formula  space group  method  mean V–neighbor distance (14 nearest neighbors) [Å]
VCr2Pd  Ama2  PBEsol  2.709
Al₃Co₃Li₃Nb₂V  Cc  r2SCAN  2.703
Pd₃TiV₅  Fmm2  r2SCAN  2.815
Nb5VCoRh  Pmm2  r2SCAN  2.925